At the r2SCAN+rVV10 level, wurtzite ZnO with Cd on 41.7% of the cation sites (stress-free, one quasi-random Zn28Cd20O48 cell) shows a mean Bader charge of Zn of 1.29 e, a mean Bader charge of Cd of 1.21 e and a mean Bader charge of O of -1.25 e.